r2SCAN+rVV10 predicts that a (3 1 0)-oriented surface of orthorhombic ZnBe4Se5 (Cmc21) has a surface energy γ of 0.62 J/m².